Relaxed structures from a DFT study of the Al vacancy at the Al core of the 30° Shockley partial in AlAs (F-43m)

They can include metastable forms and reference structures, such as a clean host or a free molecule. Learned potentials proposed many of the starting structures, and made any amorphous part.

The defect in the dipole's cell (Al287As288, net moment 1 μB), relaxed in r2SCAN:
575
Lattice="21.4726 -19.6914 0.9582 20.3661 19.6914 -0.876 0 0 16.0645" pbc="T T T"
As 12.51 9.429 -0.375
Al 28.77 10.225 -0.304
Al 14.84 10.265 -0.274
As 14.854 12.739 -0.277
As 17.217 6.147 -0.2
As 24.184 6.131 -0.154
Al 26.495 6.949 -0.201
Al 19.544 6.955 -0.162
As 19.513 9.413 -0.189
As 26.463 9.405 -0.222
Al 21.834 10.224 -0.178
As 21.833 12.684 -0.156
Al 17.193 13.536 -0.187
Al 24.148 13.497 -0.18
As 21.943 2.855 -0.069
Al 17.289 3.691 -0.126
Al 24.254 3.673 -0.082
As 17.248 16.001 -0.128
As 24.17 15.957 -0.114
Al 19.586 16.819 -0.081
Al 15.244 0.418 0.047
As 12.998 -0.46 0.129
As 19.764 -0.415 0.062
Al 22.076 0.4 0.055
Al 19.902 -2.872 0.174
Al 26.903 -2.858 0.246
Al 13.017 -2.925 0.281
As 29.337 -6.945 0.392
As 31.678 -3.587 0.388
Al 10.745 -6.314 0.464
Al 31.661 -6.068 0.478
As 10.78 -3.901 0.468
As 8.403 -7.023 0.593
Al 6.104 -2.906 0.705
Al 34.022 -2.788 0.773
As 6.15 -0.431 0.844
Al 3.91 0.444 0.94
As 41.2 -0.405 1.002
Al 38.871 0.422 1.017
As 34.143 -0.337 1.093
As 4.238 2.887 1.194
Al 6.597 3.689 1.266
As 6.653 6.15 1.371
Al 34.515 3.748 1.459
As 34.577 6.197 1.506
Al 8.998 6.941 1.555
Al 11.342 10.275 1.61
As 11.442 2.821 1.666
As 32.212 3.023 1.674
As 13.706 6.146 1.712
Al 29.953 6.993 1.686
As 16.014 9.434 1.748
As 29.94 9.442 1.687
As 9.598 -0.617 1.755
Al 13.765 3.685 1.79
As 27.657 6.146 1.805
Al 16.036 6.97 1.788
As 22.993 9.405 1.829
Al 18.344 10.243 1.809
Al 25.309 10.216 1.795
As 18.353 12.706 1.825
As 25.299 12.673 1.813
As 18.461 2.864 1.907
As 25.412 2.86 1.939
Al 20.782 3.677 1.929
Al 27.713 3.686 1.883
As 20.709 6.135 1.856
Al 23.028 6.946 1.855
Al 20.679 13.518 1.853
As 20.728 15.981 1.921
Al 23.05 16.808 1.914
As 30.035 -0.432 1.994
Al 21.058 -15.988 2.141
As 16.313 -0.413 2.111
As 23.25 -0.422 2.077
Al 11.788 0.405 2.055
Al 18.62 0.411 2.074
Al 25.553 0.405 2.069
As 18.736 -16.817 2.168
As 21.133 -13.528 2.233
Al 23.458 -12.708 2.247
As 21.079 -3.691 2.191
Al 16.441 -2.871 2.215
Al 23.398 -2.876 2.202
Al 16.518 -12.693 2.296
As 16.527 -10.237 2.327
As 23.485 -10.247 2.28
Al 18.84 -9.422 2.282
Al 25.814 -9.431 2.328
As 18.82 -6.964 2.269
As 25.806 -6.972 2.304
Al 14.181 -6.169 2.349
Al 21.137 -6.148 2.255
As 14.142 -3.708 2.309
As 28.091 -3.691 2.292
Al 30.414 -2.828 2.332
Al 32.179 0.657 2.291
Al 28.134 -6.146 2.377
Al 9.565 -3.02 2.394
As 30.493 -10.273 2.47
Al 11.894 -9.461 2.464
As 11.881 -7.01 2.494
As 32.833 -6.937 2.513
Al 7.243 -6.217 2.616
Al 35.174 -6.14 2.695
As 7.256 -3.763 2.664
Al 7.5 0.414 2.73
As 35.228 -3.678 2.756
Al 37.58 -2.874 2.86
As 2.814 -0.417 2.943
As 37.795 -0.419 3.043
Al 0.513 0.424 2.975
Al 35.495 0.394 3.087
As 7.819 2.825 3.26
As 35.657 2.863 3.416
Al 33.431 6.992 3.54
Al 10.188 3.595 3.606
As 10.18 6.079 3.592
As 12.509 9.423 3.641
Al 31.142 3.813 3.73
As 31.106 6.246 3.693
Al 12.509 6.947 3.697
Al 14.843 10.243 3.75
Al 28.787 10.225 3.719
As 14.944 2.86 3.839
As 17.208 6.143 3.813
Al 26.508 6.955 3.819
As 19.509 9.417 3.821
As 26.473 9.412 3.797
Al 21.833 10.232 3.834
As 14.863 12.708 3.757
Al 17.196 13.519 3.839
Al 24.159 13.512 3.832
As 28.888 2.856 3.879
Al 17.276 3.683 3.892
Al 24.266 3.676 3.942
As 24.196 6.135 3.866
Al 19.536 6.956 3.852
As 21.839 12.695 3.853
As 17.254 15.98 3.911
As 24.212 15.978 3.895
Al 19.585 16.808 3.945
As 21.955 2.859 3.952
As 22.211 -16.809 4.142
As 19.809 -0.415 4.08
As 26.697 -0.423 4.108
Al 15.088 0.411 4.085
Al 22.113 0.405 4.083
Al 29.001 0.38 4.057
Al 17.591 -15.989 4.197
Al 24.545 -15.982 4.162
As 17.611 -3.694 4.22
As 24.576 -3.696 4.231
Al 19.919 -2.871 4.193
As 12.75 -0.429 4.192
As 17.665 -13.526 4.286
As 24.622 -13.522 4.257
Al 19.979 -12.704 4.251
Al 26.956 -12.707 4.327
As 19.999 -10.242 4.287
As 26.992 -10.242 4.348
Al 15.374 -9.43 4.349
Al 22.319 -9.425 4.286
As 15.355 -6.975 4.342
As 22.305 -6.965 4.271
Al 17.663 -6.151 4.28
Al 24.63 -6.153 4.299
Al 12.958 -2.885 4.302
Al 26.901 -2.872 4.272
As 13.069 -10.257 4.442
As 29.342 -6.946 4.406
As 31.702 -3.587 4.398
Al 29.328 -9.422 4.455
Al 10.691 -6.157 4.489
Al 31.672 -6.075 4.493
As 10.646 -3.664 4.499
As 8.398 -7.008 4.613
Al 6.171 -2.902 4.713
Al 34.085 -2.852 4.78
As 6.426 -0.434 4.805
Al 4.081 0.415 4.917
Al 32.292 0.652 4.894
As 41.212 -0.419 5.052
Al 38.92 0.422 5.093
As 34.452 -0.442 5.151
As 4.262 2.871 5.196
Al 6.611 3.678 5.263
As 6.66 6.142 5.375
Al 34.573 3.754 5.464
As 34.597 6.201 5.526
Al 9.001 6.939 5.564
Al 11.342 10.273 5.627
As 11.396 2.791 5.707
As 32.298 2.972 5.701
As 13.692 6.126 5.732
Al 29.97 6.977 5.737
As 29.945 9.429 5.72
Al 13.739 3.659 5.816
As 27.669 6.137 5.822
Al 16.027 6.952 5.807
As 16.013 9.415 5.771
As 22.988 9.408 5.842
Al 18.344 10.23 5.826
Al 25.304 10.216 5.808
As 18.361 12.69 5.844
As 25.29 12.672 5.832
As 18.463 2.867 5.918
Al 20.78 3.681 5.941
Al 27.742 3.675 5.88
As 20.706 6.138 5.868
Al 23.024 6.95 5.865
Al 20.684 13.512 5.869
As 20.741 15.974 5.935
Al 23.061 16.81 5.919
As 25.435 2.856 5.958
As 16.331 -0.419 6.064
As 23.277 -0.417 6.117
As 30.317 -0.358 6.053
Al 18.63 0.412 6.057
Al 25.591 0.4 6.121
As 18.743 -16.81 6.19
Al 21.061 -15.98 6.161
As 21.084 -3.686 6.215
Al 16.441 -2.876 6.215
Al 23.404 -2.873 6.225
As 21.138 -13.52 6.251
Al 16.535 -12.686 6.314
Al 23.46 -12.696 6.265
As 16.534 -10.23 6.35
As 23.491 -10.236 6.297
Al 18.847 -9.417 6.302
Al 25.82 -9.42 6.346
As 18.823 -6.959 6.292
As 25.821 -6.957 6.32
Al 21.141 -6.144 6.275
As 14.142 -3.716 6.287
As 28.131 -3.667 6.305
Al 30.462 -2.797 6.347
Al 11.657 0.39 6.273
As 11.884 -7.017 6.444
Al 14.185 -6.174 6.35
Al 28.152 -6.13 6.391
As 30.494 -10.275 6.486
Al 11.896 -9.465 6.453
As 32.832 -6.94 6.535
Al 7.235 -6.225 6.642
Al 9.535 -3.016 6.63
Al 35.179 -6.163 6.726
As 7.229 -3.776 6.716
As 35.237 -3.704 6.796
Al 37.583 -2.876 6.891
As 2.872 -0.414 6.897
Al 0.577 0.425 6.962
Al 7.362 0.439 6.951
As 37.799 -0.417 7.108
Al 35.517 0.46 7.168
As 9.537 -0.608 7.251
As 7.777 2.859 7.296
As 35.679 2.904 7.456
Al 10.163 3.612 7.636
As 10.17 6.091 7.611
Al 33.436 6.99 7.56
As 31.143 6.141 7.721
Al 12.504 6.949 7.714
As 12.508 9.425 7.659
Al 28.773 10.22 7.732
Al 31.185 3.67 7.77
As 17.213 6.149 7.832
Al 26.498 6.946 7.827
As 19.508 9.416 7.842
As 26.463 9.403 7.808
Al 14.846 10.235 7.771
As 14.871 12.697 7.784
As 14.965 2.862 7.851
As 28.892 2.874 7.907
Al 17.285 3.693 7.905
Al 24.259 3.675 7.947
As 24.185 6.132 7.876
Al 19.539 6.958 7.868
Al 21.83 10.228 7.852
As 21.829 12.687 7.875
Al 17.205 13.509 7.855
Al 24.144 13.501 7.85
As 17.276 15.968 7.925
As 24.166 15.96 7.918
As 21.948 2.858 7.962
Al 19.608 16.807 7.963
As 19.774 -0.411 8.098
As 26.84 -0.404 8.128
Al 15.238 0.419 8.078
Al 22.09 0.402 8.097
Al 29.174 0.44 8.084
As 22.229 -16.807 8.152
Al 17.621 -15.98 8.228
Al 24.56 -15.981 8.168
As 17.594 -3.687 8.237
As 24.6 -3.68 8.246
Al 19.907 -2.867 8.209
As 12.993 -0.461 8.16
As 17.678 -13.518 8.307
As 24.629 -13.521 8.265
Al 19.99 -12.697 8.271
Al 26.964 -12.714 8.337
As 20.008 -10.237 8.304
Al 22.328 -9.417 8.304
As 22.317 -6.957 8.288
Al 17.653 -6.147 8.298
Al 24.643 -6.14 8.315
Al 13.015 -2.926 8.313
Al 26.931 -2.861 8.286
As 26.996 -10.246 8.363
Al 15.365 -9.428 8.367
As 15.339 -6.969 8.362
As 29.342 -6.947 8.424
As 31.693 -3.588 8.43
As 13.052 -10.244 8.461
Al 29.329 -9.423 8.471
Al 10.743 -6.314 8.496
Al 31.669 -6.075 8.515
As 10.777 -3.901 8.5
As 8.402 -7.026 8.627
Al 6.1 -2.903 8.736
Al 34.074 -2.859 8.8
As 6.146 -0.429 8.876
Al 3.906 0.446 8.974
As 34.347 -0.42 9.117
As 41.301 -0.422 9.059
Al 39.009 0.418 9.097
As 4.234 2.889 9.225
Al 6.594 3.689 9.298
As 6.652 6.15 9.404
Al 34.592 3.74 9.529
As 34.596 6.189 9.546
Al 8.997 6.94 9.588
Al 11.341 10.275 9.646
As 11.439 2.821 9.698
As 13.704 6.144 9.745
Al 29.964 6.972 9.72
As 29.944 9.425 9.721
As 9.594 -0.616 9.784
As 32.318 2.913 9.822
Al 13.762 3.684 9.822
As 27.661 6.144 9.829
Al 16.036 6.963 9.827
As 16.016 9.424 9.796
Al 18.346 10.234 9.848
Al 25.304 10.218 9.821
As 25.296 12.675 9.842
As 18.457 2.865 9.936
Al 27.717 3.687 9.905
As 20.704 6.137 9.885
Al 23.022 6.95 9.881
As 22.989 9.408 9.857
As 18.359 12.695 9.871
Al 20.683 13.512 9.893
As 25.421 2.856 9.959
Al 20.776 3.68 9.954
As 20.736 15.973 9.969
Al 23.056 16.806 9.955
As 16.307 -0.414 10.141
As 23.294 -0.414 10.106
Al 11.784 0.405 10.087
Al 18.612 0.412 10.1
Al 25.616 0.403 10.103
As 18.771 -16.813 10.213
Al 21.083 -15.981 10.18
As 21.09 -3.685 10.223
Al 16.439 -2.872 10.247
Al 23.411 -2.869 10.235
As 30.294 -0.376 10.207
As 21.147 -13.521 10.269
Al 16.535 -12.691 10.332
Al 23.469 -12.7 10.281
As 23.494 -10.238 10.314
Al 18.847 -9.418 10.315
As 18.826 -6.96 10.302
As 25.82 -6.958 10.337
Al 21.144 -6.142 10.288
As 14.139 -3.709 10.341
As 28.121 -3.668 10.329
As 16.534 -10.235 10.361
Al 25.822 -9.42 10.36
Al 14.18 -6.17 10.382
Al 28.149 -6.13 10.409
Al 9.563 -3.018 10.425
Al 30.457 -2.83 10.407
As 30.492 -10.272 10.506
Al 11.893 -9.462 10.497
As 11.879 -7.012 10.527
Al 32.55 0.541 10.464
As 32.829 -6.937 10.557
Al 7.239 -6.212 10.644
Al 35.176 -6.156 10.741
As 7.253 -3.759 10.694
As 35.235 -3.7 10.808
Al 7.497 0.416 10.763
Al 37.594 -2.902 10.898
As 2.838 -0.421 10.993
Al 0.545 0.422 11.044
As 37.895 -0.456 11.086
Al 35.625 0.352 11.128
As 7.818 2.826 11.292
As 35.721 2.838 11.474
Al 10.187 3.595 11.639
As 10.18 6.079 11.626
Al 33.427 6.98 11.572
As 31.11 6.207 11.728
Al 12.509 6.947 11.73
As 12.509 9.424 11.676
Al 28.78 10.233 11.738
Al 31.119 3.761 11.8
Al 26.498 6.958 11.838
As 26.468 9.415 11.821
Al 14.841 10.247 11.793
As 14.859 12.715 11.806
As 14.944 2.86 11.871
As 28.849 2.877 11.911
Al 17.276 3.68 11.925
As 17.209 6.139 11.85
As 24.188 6.136 11.888
Al 19.537 6.953 11.886
As 19.512 9.413 11.86
Al 21.835 10.228 11.869
As 21.843 12.691 11.891
Al 17.196 13.516 11.881
Al 24.161 13.509 11.866
As 24.216 15.975 11.933
As 21.947 2.859 11.972
Al 24.255 3.678 11.957
As 17.25 15.974 11.962
Al 19.582 16.804 11.987
As 19.801 -0.417 12.099
As 26.765 -0.403 12.146
Al 15.085 0.411 12.115
Al 22.103 0.404 12.089
As 22.223 -16.808 12.186
Al 17.63 -15.982 12.245
Al 24.553 -15.98 12.201
Al 19.916 -2.873 12.221
As 12.747 -0.429 12.224
Al 29.085 0.43 12.202
As 17.677 -13.521 12.325
As 24.626 -13.52 12.293
Al 19.99 -12.698 12.287
As 20.004 -10.237 12.32
Al 22.325 -9.418 12.319
As 22.313 -6.958 12.304
Al 17.661 -6.154 12.311
Al 24.639 -6.141 12.333
As 17.609 -3.697 12.25
As 24.592 -3.683 12.264
Al 12.957 -2.885 12.333
Al 26.92 -2.853 12.313
Al 26.959 -12.704 12.361
As 26.993 -10.238 12.382
Al 15.371 -9.436 12.381
As 15.352 -6.981 12.374
As 29.337 -6.943 12.442
As 13.066 -10.267 12.473
Al 29.326 -9.418 12.49
Al 10.688 -6.155 12.519
Al 31.661 -6.073 12.538
As 10.645 -3.662 12.53
As 31.678 -3.594 12.463
As 8.395 -7.003 12.639
Al 6.174 -2.901 12.748
Al 34.015 -2.726 12.728
As 6.435 -0.434 12.844
As 33.988 -0.236 12.818
Al 4.092 0.414 12.964
As 41.204 -0.422 13.107
Al 38.906 0.416 13.162
As 4.267 2.872 13.235
Al 6.614 3.679 13.298
As 6.663 6.144 13.408
Al 34.501 3.68 13.488
As 34.562 6.151 13.552
Al 9.003 6.942 13.597
As 11.398 2.791 13.74
Al 29.947 6.999 13.741
As 29.936 9.446 13.735
Al 11.345 10.279 13.66
As 32.208 2.847 13.75
Al 13.742 3.66 13.849
As 13.694 6.126 13.765
As 27.649 6.154 13.845
Al 16.029 6.954 13.843
As 16.015 9.418 13.807
Al 25.305 10.213 13.84
As 18.464 2.864 13.95
Al 27.696 3.697 13.912
As 20.708 6.135 13.901
Al 23.026 6.946 13.897
As 22.99 9.404 13.875
Al 18.346 10.231 13.863
As 18.362 12.692 13.883
As 25.293 12.668 13.865
Al 20.686 13.511 13.905
As 25.4 2.859 13.975
Al 20.782 3.678 13.97
As 20.742 15.972 13.973
Al 23.062 16.808 13.955
As 16.329 -0.42 14.093
As 23.236 -0.424 14.122
Al 18.628 0.41 14.083
Al 25.537 0.401 14.108
As 18.758 -16.815 14.239
Al 21.071 -15.98 14.205
As 21.077 -3.694 14.244
Al 16.44 -2.877 14.245
As 30.418 -0.198 14.164
As 21.141 -13.519 14.288
Al 16.509 -12.713 14.344
Al 23.463 -12.692 14.299
As 23.495 -10.231 14.33
Al 18.835 -9.429 14.333
As 18.816 -6.969 14.323
Al 21.135 -6.151 14.306
As 14.141 -3.716 14.318
As 28.154 -3.624 14.344
Al 23.395 -2.877 14.25
Al 11.66 0.391 14.307
As 16.52 -10.252 14.381
Al 25.825 -9.41 14.379
As 25.83 -6.943 14.354
Al 14.184 -6.175 14.381
Al 28.163 -6.1 14.427
Al 30.481 -2.668 14.4
As 30.496 -10.271 14.518
Al 11.892 -9.464 14.48
As 11.882 -7.015 14.473
As 32.829 -6.933 14.568
Al 7.236 -6.225 14.672
Al 35.151 -6.082 14.734
As 7.233 -3.776 14.749
Al 9.538 -3.015 14.663
As 35.168 -3.592 14.783
Al 37.531 -2.841 14.904
As 2.864 -0.415 14.938
Al 0.564 0.421 15.008
Al 7.369 0.439 14.987
Al 35.189 0.488 15.05
As 37.568 -0.372 15.073
As 9.542 -0.608 15.287
As 7.782 2.86 15.33
As 35.629 2.89 15.479
As 10.173 6.094 15.643
Al 33.415 6.986 15.58
Al 10.166 3.614 15.669
Al 31.088 3.732 15.727
As 31.103 6.195 15.723
Al 12.508 6.953 15.746
As 14.969 2.862 15.884
As 28.817 2.88 15.927
Al 28.984 0.416 16.005
As 26.686 -0.413 16.128
As 22.233 -16.811 16.194
Al 17.581 -15.993 16.249
Al 24.562 -15.982 16.205
As 17.656 -13.531 16.337
As 24.629 -13.522 16.299
Al 19.973 -12.706 16.301
As 19.998 -10.246 16.335
Al 22.319 -9.426 16.335
As 22.307 -6.967 16.319
Al 17.649 -6.151 16.329
Al 24.632 -6.149 16.346
As 17.59 -3.691 16.268
As 24.58 -3.693 16.276
Al 26.964 -12.714 16.37
As 26.995 -10.246 16.395
Al 15.358 -9.431 16.396
As 15.336 -6.972 16.392
As 13.045 -10.245 16.486
Al 29.327 -9.421 16.502
